Formula, System, Method, Remark, Result
short-circuited Mo(110)/Pca2_1-Hf0.5Zr0.5O2(001)/Mo(110) heterostructure, "8 cation planes thick, ordered alloy, bcc Mo strained to fit the film, abrupt single-domain model, polarization counted from cubic fluorite, with Zr in place of all the outermost cations at its top interface, at the top electrode", LDA on r2SCAN+rVV10 geometries, the same calculation in r2SCAN+rVV10 missed its lab check; includes any change in the interface's bonding, switching-induced shift of the electron injection barrier (P away from minus toward the electrode) -0.35 eV
short-circuited Mo(110)/Pca2_1-HfO2(001)/Mo(110) heterostructure, "10 cation layers in the film, Mo (bcc, Im-3m) strained to the film's in-plane lattice, sharp-interface monodomain model, P defined with respect to cubic fluorite", r2SCAN+rVV10, this method missed its lab check; includes any change in the interface's bonding, switching-induced shift of the electron injection barrier (P away from minus toward the electrode) -0.45 eV; eff. screening length -0.034 Å
wurtzite Al0.67Sc0.33N(0001) thin-film capacitor with its top and bottom Mo(110) electrodes shorted together, "8 cation planes thick, ordered alloy with zigzag chains of the rarer cation, bcc Mo strained to fit the film, abrupt single-domain model, with Ta in place of the metal of the electrode's first plane at its top interface, at the top electrode", PBEsol with a finer k-mesh on r2SCAN+rVV10 geometries, the same calculation in r2SCAN+rVV10 missed its lab check; includes any change in the interface's bonding, switching-induced shift of the electron injection barrier (P away from minus toward the electrode) -0.63 eV
short-circuited Mo(110)/Pca2_1-ZrO2(001)/Mo(110) heterostructure, "8 cation planes thick, bcc Mo strained to fit the film, abrupt single-domain model, polarization counted from cubic fluorite, with 1/2 O removed for each outermost cation at its top interface, at the bottom electrode", RPBE on r2SCAN+rVV10 geometries, the same calculation in r2SCAN+rVV10 missed its lab check; includes any change in the interface's bonding, switching-induced shift of the electron injection barrier (P away from minus toward the electrode) -0.03 eV
wurtzite Al0.67Sc0.33N(0001) thin-film capacitor with its top and bottom W(110) electrodes shorted together, "8 cation planes thick, ordered alloy with zigzag chains of the rarer cation, bcc W strained to fit the film, abrupt single-domain model, with 2/3 N added for each outermost cation at its top interface, at the top electrode", PBEsol on r2SCAN+rVV10 geometries, the same calculation in r2SCAN+rVV10 missed its lab check; an electrode reconstructed; includes any change in the interface's bonding, switching-induced shift of the electron injection barrier (P away from minus toward the electrode) -0.12 eV
short-circuited Ru(0001)/Pca2_1-Hf0.5Zr0.5O2(111)/Ru(0001) heterostructure, "6 cation planes thick, ordered alloy, hcp Ru strained to fit the film, abrupt single-domain model, polarization counted from cubic fluorite, with Hf in place of all the outermost cations at its top interface, at the top electrode", PBEsol on r2SCAN+rVV10 geometries, the same calculation in r2SCAN+rVV10 missed its lab check; includes any change in the interface's bonding, switching-induced shift of the electron injection barrier (P away from minus toward the electrode) -0.15 eV
"MFM capacitor at V = 0 (film: Pca21 Hf0.5Zr0.5O2 (001), both electrodes: NbN (111) with N termination)", "film thickness 8 cation planes, ordered cation arrangement, misfit strain taken up by rock-salt NbN, sharp interfaces, no domain walls, P measured from cubic fluorite", PBEsol on r2SCAN+rVV10 geometries, the same calculation in r2SCAN+rVV10 missed its lab check; an electrode reconstructed; includes any change in the interface's bonding, switching-induced shift of the electron injection barrier (P away from minus toward the electrode) -1.65 eV
shorted capacitor of tetragonal (P4mm) BaTiO3 (001) between Ru(0001) electrodes, "11 cation planes thick, ending in BaO, hcp Ru strained to fit the film, single domain", TASK on r2SCAN+rVV10 geometries, the same calculation in r2SCAN+rVV10 missed its lab check; an interface reacted; includes any change in the interface's bonding, switching-induced shift of the electron injection barrier (P away from minus toward the electrode) -0.13 eV
wurtzite Al0.67Sc0.33N(0001) thin-film capacitor with its top and bottom Pt(111) electrodes shorted together, "8 cation planes thick, ordered alloy with zigzag chains of the rarer cation, fcc Pt strained to fit the film, single domain, with 1/3 F added for each outermost cation at its top interface, at the bottom electrode", spin-polarized r2SCAN+rVV10 on geometries relaxed without spin, the same calculation in r2SCAN+rVV10 missed its lab check; an interface reacted; includes any change in the interface's bonding, switching-induced shift of the electron injection barrier (P away from minus toward the electrode) -0.46 eV
short-circuited W(110)/Pca2_1-Hf0.5Zr0.5O2(001)/W(110) heterostructure, "8 cation planes thick, ordered alloy, bcc W strained to fit the film, abrupt single-domain model, polarization counted from cubic fluorite, with Mg in place of all the outermost cations and 1 O removed for each outermost cation at its top interface, at the bottom electrode", PBEsol on r2SCAN+rVV10 geometries, the same calculation in r2SCAN+rVV10 missed its lab check; includes any change in the interface's bonding, switching-induced shift of the electron injection barrier (P away from minus toward the electrode) -0.29 eV
a shorted capacitor of polar (Pca21) ZrO2 (001) between Ti-ended TiN(111) electrodes, "10 cation planes thick, rock-salt TiN strained to fit the film, abrupt single-domain model, polarization counted from cubic fluorite", PBEsol on r2SCAN+rVV10 geometries, "the same calculation in r2SCAN+rVV10 missed its lab check; a band edge is near the Fermi level in r2SCAN+rVV10, so carriers may spill into the film; electrons in the film probably pin an interface's barrier; includes any change in the interface's bonding", switching-induced shift of the electron injection barrier (P away from minus toward the electrode) 0.55 eV
wurtzite-type Al0.67Sc0.33N(0001) capacitor with Ti-terminated TiN(111) electrodes at zero bias, "8 cation planes thick, ordered alloy with zigzag chains of the rarer cation, rock-salt TiN strained to fit the film, abrupt single-domain model, with Ta in place of the metal of the electrode's first plane at its top interface, at the top electrode", r2SCAN+rVV10, this method missed its lab check; the electrode is strained by up to 5.6%; an electrode reconstructed; includes any change in the interface's bonding, switching-induced shift of the electron injection barrier (P away from minus toward the electrode) -0.83 eV; eff. screening length -0.032 Å